According to DFT-PBEsol, Ba2Ga2O5 (C2/m) (remark: without LO-TO splitting) has a highest-frequency Γ mode without LO–TO splitting of 632 cm-1.
At the DFT-PBEsol level, CuSbF6 (R-3) (remark: without LO-TO splitting) shows a highest-frequency Γ mode without LO–TO splitting of 484 cm-1.